Calculations on HfFeSi in P4/nmm with MACE-MPA-0 (machine-learned potential) yield a lowest optical-branch frequency at the BZ center (negative for an imaginary mode) of 93.20 cm-1. With PET-OMAD-S (machine-learned potential), we obtain for RuCu5Al in R3m a lowest optical-branch frequency at the BZ center (negative for an imaginary mode) of 51.77 cm-1. With PET-MAD-S 1.6 (machine-learned potential), we obtain for CaPdSnGe in R3m a lowest optical-branch frequency at the BZ center (negative for an imaginary mode) of 110.9 cm-1. With PET-MAD-S 1.6 (machine-learned potential), we obtain for MgY3Al2 in P4/mmm a lowest optical-branch frequency at the BZ center (negative for an imaginary mode) of 93.49 cm-1. Calculations on LaPd3Ni2 in P6/mmm with MACE-MPA-0 (machine-learned potential) yield a lowest optical-branch frequency at the BZ center (negative for an imaginary mode) of 36.85 cm-1. With Stillinger-Weber (force field), we obtain for CdZn7S5Se3 in P3m1 a lowest optical-branch frequency at the BZ center (negative for an imaginary mode) of 32.12 cm-1. Calculations on ordered Sr0.75Ca0.25O in Cmmm with PBEsol yield a lowest optical-branch frequency at the BZ center (negative for an imaginary mode) of 108.6 cm-1, a mean electronic dielectric constant ε_∞ of 3.893 and a long-wavelength index of refraction (isotropic average) of 1.973. With PET-OMAD-S (machine-learned potential), we obtain for Sn2Ge5S7 in R-3m a lowest optical-branch frequency at the BZ center (negative for an imaginary mode) of -77.51 cm-1. Calculations on B3N2P in Fmm2 with GFN1-xTB (tight binding) yield a lowest optical-branch frequency at the BZ center (negative for an imaginary mode) of -180.6 cm-1. Calculations on Rb4NaInLi2Te4 in I-42m with PBEsol yield a lowest optical-branch frequency at the BZ center (negative for an imaginary mode) of 15.85 cm-1. With PBEsol, we obtain for Mg2NaAlTe4 in I-42m a lowest optical-branch frequency at the BZ center (negative for an imaginary mode) of 38.92 cm-1. With PBEsol, we obtain for Rb2NbVS4 in P-6m2 a lowest optical-branch frequency at the BZ center (negative for an imaginary mode) of 55.58 cm-1. With MACE-MPA-0+D3(BJ) (machine-learned potential), we obtain for ZnHgSSe in P3m1 (-4.5% biaxial strain in the (10-10) plane, other dimensions held) a lowest optical-branch frequency at the BZ center (negative for an imaginary mode) of 20.32 cm-1. Calculations on TbPtAs in F-43m with BEEF-vdW yield a lowest optical-branch frequency at the BZ center (negative for an imaginary mode) of 98.22 cm-1. With PBEsol, we obtain for Ca2UP2O10 in C2/m a lowest optical-branch frequency at the BZ center (negative for an imaginary mode) of -42.39 cm-1, a mean electronic dielectric constant ε_∞ of 3.424 and a long-wavelength index of refraction (isotropic average) of 1.850. With PBEsol, we obtain for CaP2S4 in I4/m a lowest optical-branch frequency at the BZ center (negative for an imaginary mode) of -190.4 cm-1.